Simulation summary

## Hf2Ni2Sn (P42/mnm), (100) surface, 10.5 Å film
HISS results
calculated band gap: 0.00 eV

## Sr2ZnO2I2 (#139), 2D form, 2-layer
HSE06+D3 results
mean distance to the nearest neighbour: 2.569 Å
height between the outermost atoms: 16.56 Å
mean spacing of the layers: 9.973 Å

## La2PtGe3 (#25), strontium incorporated on the lanthanum sublattice (SrLa) (next to 8 Ge and 4 Pt), on 1 of 8 sublattice sites
PBEsol results
substitution energy: 0.73 eV

## MgAl2Se4 (#82), arsenic incorporated on the selenium sublattice (AsSe), on 1 of 20 sublattice sites
PET-OMat-S+D3(BJ) (machine-learned potential) results
substitution energy: 2.17 eV